DFT results

| compound | theory | remark | result |
|---|---|---|---|
| amorphous In37Sn34Zn29 oxide | r2SCAN with HSE06's shift | a learned potential made the glass | optical constant n at 633 nm 2.115 |
| silicon aluminum hafnium oxynitride glass (Al/(Si+Al+Hf) = 0.31, Hf/(Si+Al+Hf) = 0.29, N/(N+O) = 0.5) | r²SCAN | a learned potential made the glass | static dielectric constant ε_0 11.7 |
| Al0.67Hf0.27Y0.06O1.64 glass | r²SCAN | a learned potential made the glass | static dielectric constant ε_0 12.6 |
| Sb0.41Te0.47S0.12 glass | r²SCAN | a learned potential made the glass | static dielectric constant ε_0 39.0 |
| Ta0.67Si0.33O2.33 glass | r2SCAN+rVV10 | a learned potential made the glass | mass density 5.787 g/cm³; Young modulus 79.2 GPa; average cation coordination number 5.03; mean bond distance 1.857 Å; E_form -2.99 eV per atom |
| Ag0.05Ge0.36Te0.59 glass | r2SCAN+rVV10 | a learned potential made the glass | mass density 5.607 g/cm³; Young modulus 25.2 GPa; average number of nearest neighbors per atom 3.04; mean bond distance 2.740 Å; E_form 0.0612 eV per atom |
| As0.24Se0.76 glass | a learned potential | - | mass density 4.191 g/cm³; atomic number density 32.36 atoms/nm³; average number of nearest neighbors per atom 2.244 |
| hafnium scandium oxynitride glass (Sc/(Hf+Sc) = 0.47, N/(N+O) = 0.13) | r2SCAN+rVV10 | a learned potential made the glass | mass density 7.122 g/cm³; Young modulus 139 GPa; average cation coordination number 6.00; mean bond distance 2.114 Å; E_form -3.49 eV per atom |
| Ge0.1As0.18Sb0.31S0.41 glass | r²SCAN | a learned potential made the glass | static dielectric constant ε_0 16.8 |
| lanthanum hafnium zirconium oxynitride glass (Hf/(La+Hf+Zr) = 0.33, Zr/(La+Hf+Zr) = 0.28, N/(N+O) = 0.43) | r²SCAN | a learned potential made the glass | static dielectric constant ε_0 26.1 |
| amorphous Y56Si44 oxide | r2SCAN+rVV10 | a learned potential made the glass | mass density 4.103 g/cm³; Young modulus 95.8 GPa; average cation coordination number 5.50; mean bond distance 2.100 Å; E_form -3.51 eV per atom |
| Ta0.81Ge0.14Ti0.05O2.41 glass | r2SCAN with HSE06's shift | a learned potential made the glass | computed E_Tauc 4.73 eV; optical constant n at 633 nm 2.026 |